DFT results

Ge2BiGaTe5 (space group P3m1), ordered P3m1 structure with 20% unlike-atom pairs by rev-vdW-DF2 => a 4.223 Å, c lattice constant 16.90 Å, volumetric mass density 6.756 g/cm^3, average nearest-neighbor distance 2.937 Å